Computed values

Task: estimate the ωB97M-V//ωB97X-D3(BJ) result for the gas-phase dissociation c-C4H2F4⁺ (rearranged) → C4HF4⁺ (SMILES FC1(F)[C]=CC1(F)F) (rearranged) + H (parent molecule: 3,3,4,4-tetrafluorocyclobutene) (remark: not checked against measurements).
Answer: dissociation energy D_0 2.15 eV

Task: estimate the transition-state theory on rev-vdW-DF2//r²SCAN+rVV10 result for MoCl5 adsorbed on a full inhibitor layer of methanethiol (bound by MeSH → CH3S* + ½ H2; 8.1 per nm²) on clean W(110) surface (1.48 nm² cell) (remark: not checked against measurements; each molecule is taken to wait as the bound ion; the adsorbed precursor is ionized, so this holds only at about one per cell; with estimated vibrations).
Answer: activation energy for molecular desorption from the Arrhenius equation at 400 °C 1.71 eV, common logarithm of k_des in s⁻¹ for the molecularly adsorbed species leaving intact at 250 °C 0.3, common logarithm of k_des in s⁻¹ for the molecularly adsorbed species leaving intact at 400 °C 4.0 and common logarithm of k_des in s⁻¹ for the molecularly adsorbed species leaving intact at 550 °C 6.4

Task: estimate the ωB97M-V//ωB97X-D3(BJ) result for the formation of neutral Cl and a weakly bound [SiCl(thf)]⁻ fragment cluster by DEA to SiCl2(thf) in the gas phase (thf: tetrahydrofuran) (remark: not checked against measurements).
Answer: thermochemical onset at 0 K 3.92 eV

Task: estimate the TASK on r²SCAN geometries result for ZnO (P63mc) with Nb on 2.78% of the Zn sites (1.2×10²¹ cm⁻³) (periodic array of neutral dopants, at the undoped r2SCAN lattice, site symmetry m, no spin-orbit coupling) (remark: the same calculation in HSE06 missed its lab check; another form is close in energy, and other methods may prefer it).
Answer: theoretical change in E_g on adding as many electrons to the undoped host in jellium -0.068 eV, upward shift of the absorption onset energy (pristine host, same electron density, uniform neutralising background) 1.225 eV, conductivity effective mass of the undoped host with an equal electron concentration in jellium 0.458 m0 and Drude plasma frequency of the pristine host with the same electron concentration and a uniform compensating background 1.88 eV

Task: estimate the binary-encounter-Bethe (BEB) theory on Hartree-Fock orbitals with an ωB97M-V threshold result for gaseous ZnEt(nPr) (name: ethyl(propyl)zinc) (remark: not checked against measurements).
Answer: electron-impact total ionization cross section (TICS) at 10 eV 0.256 Å², electron-impact total ionization cross section (TICS) at 12 eV 0.742 Å², electron-impact total ionization cross section (TICS) at 15 eV 2.30 Å², electron-impact total ionization cross section (TICS) at 20 eV 5.98 Å², electron-impact total ionization cross section (TICS) at 30 eV 11.3 Å² and electron-impact total ionization cross section (TICS) at 50 eV 15.8 Å²

Task: estimate the r2SCAN meta-GGA result for an O atom (neighbours In at 2.07 Å (which has 4 O), Ga at 2.07 Å (5 O), Zn at 2.09 Å (4 O), Zn at 2.13 Å (3 O); 2.93 Å from the defect) at an O vacancy (charge +1; the missing O was bonded to 1 In and 2 Zn; nearest metals Zn at 1.7 Å, In at 2.2 Å, Zn at 2.3 Å, Zn at 3.7 Å and In at 4.0 Å) in low-density amorphous structure of InGaZnO4 at 5.24 grams per cubic centimetre (remark: a learned potential made the glass; this form is never the stable one in HSE06).
Answer: s-orbital spin population in the atom's PAW sphere 0.003 electrons and n_p↑ − n_p↓ within the atomic PAW sphere 0.042 electrons

Task: estimate the r2SCAN meta-GGA result for an O atom (bonded to 1 In and 3 Zn; 3.60 Å from the defect) at an O vacancy holding one H (charge +1; as H on metal; the missing O was bonded to 2 In and 1 Ga; nearest metals In at 2.1 Å, In at 2.1 Å, Ga at 2.8 Å, Zn at 3.7 Å and Ga at 3.9 Å) in In-Ga-Zn oxide (amorphous, 2:1:1 metal atomic ratio) (remark: such values missed their lab check; a learned potential made the glass; includes a lasting rearrangement of the glass).
Answer: ¹⁷O C_Q 4.69 MHz and asymmetry parameter of the nuclear quadrupole interaction 0.69

Q: What does PBEsol ΔSCF on r²SCAN+rVV10 geometries give for an O atom (bonded to Ru, and to 2 Ti of the surface) of intact adsorbed RuO4 on TiN(111) with a mixed O/OH termination (O:OH = 2:1) filling all sites of the next N layer (coverage 1.08 per nm²) (remark: not checked against measurements; an idealized termination; partly dissociated, with a bond stretched by over 18%; a bond of the surface opens)?
A: The O 1s binding energy shift relative to O bonded to Ru in gas-phase RuO4 (work function of the adsorbate-free surface added) is -5.50 eV.

Task: estimate the transition-state theory on ωB97M-V//r²SCAN+rVV10 result for the reaction O-H* + Ru(tmm)(CO)3 → O-Ru(CO)3(tmm·H)* (Ru(tmm)(CO)3 = tricarbonyl(trimethylenemethane)ruthenium) at a full inhibitor layer of 3-hexyne (bound by hexyne + H* → C6H11*; 2.7 per nm²), less one molecule per cell, on a-TiO2 slab with 4.1 surface OH per nm² (1.46 nm² cell, gas at 10 Pa) (remark: not checked against measurements; its electronic state is in doubt; one patch of a glass that a learned potential made; the product can fall back, so it assumes a further step that takes 1 s; with estimated vibrations).
Answer: log₁₀ of the net reaction rate per surface site (s⁻¹) at 150 °C, side reactions ignored -8.9, log₁₀ of the net reaction rate per surface site (s⁻¹) at 250 °C, side reactions ignored -7.6 and log₁₀ of the net reaction rate per surface site (s⁻¹) at 350 °C, side reactions ignored -8.1

Q: What does HISS give for N on O's site next to interstitial H in monoclinic HfO2 (P21/c) (on the O site with 3 Hf neighbours at a mean 2.08 Å, net spin 1 μB at charge +3 and 0 μB at charge +2, in a metastable form at charge +2) (remark: one charge is never the lowest (negative U); it has rearranged away from the named sites; the pair isn't bound at some charges; the host also self-traps holes; such barriers missed their lab check, and real ones can be far lower)?
A: The classical activation energy for hole capture at charge +2, from the CC diagram is 0.09 eV and the nonradiative hole capture barrier in the Marcus approximation, charge state +2 before capture is 0.17 eV.

Q: What does HSE06 ΔSCF on r²SCAN+rVV10 geometries give for a C atom (bonded to 3 H and C; the lower in binding energy of 2 such; one of 2 alike) of gaseous bis(1-dimethylamino-2-methyl-2-propoxo)germanium (Ge(dmamp)2) (isolated molecule)?
A: The vacuum-referenced C 1s core-level binding energy calibrated against one experimental peak is 289.69 eV and the XPS chemical shift of C 1s vs. C bonded to 4 H in CH4(g) is -1.15 eV.

Task: estimate the RPBE result for V_Pt-V_Al divacancy in PtAl (P213, no. 198) (remark: not checked against measurements).
Answer: pairing energy (energy released on pairing) for Al vacancy and Pt vacancy 0.29 eV

Q: What does detailed balance with unit sticking on optB88-vdW//rev-vdW-DF2 give for adsorbed cyclo-C(CH2CH3)CH2CH2CHCHCH on the (321) surface of molybdenum (remark: the same calculation in rev-vdW-DF2 missed its lab check on binding energies)?
A: The log10 of the thermal desorption rate constant k_des in s⁻¹ at 200 °C is -11.8, the log10 of the thermal desorption rate constant k_des in s⁻¹ at 300 °C is -6.4 and the log10 of the thermal desorption rate constant k_des in s⁻¹ at 400 °C is -2.7.

Q: What does r2SCAN meta-GGA give for interstitial B at the Σ3 (112)[1-10] symmetric tilt grain boundary in L12 Al3Sc (most stable site, one solute atom per 1.64 nm²)?
A: The shortest B–Al interatomic distance involving the solute is 2.12 Å, the shortest B–Sc interatomic distance involving the solute is 2.65 Å and the volume of the Voronoi polyhedron around the B solute is 10.3 Å3.

Task: estimate the r²SCAN-D4//ωB97X-D3(BJ) result for the insertion reaction WF6 + SiF2 → W(SiF3)F5 in the gas phase (remark: the same calculation in ωB97M-V missed its lab check on transition metals' reaction enthalpies).
Answer: ΔH_rxn at 298 K -111.4 kJ/mol

Q: What does r2SCAN meta-GGA give for an O atom (bonded to 3 In and 1 Ga at 1.93 to 2.35 Å) in amorphous In-Ga-Zn oxide (In:Ga:Zn = 2:2:1) (defect-free, quenched sample 8) (remark: such values missed their lab check; a learned potential made the glass)?
A: The ¹⁷O C_Q is 2.76 MHz and the asymmetry parameter of the nuclear quadrupole interaction is 0.42.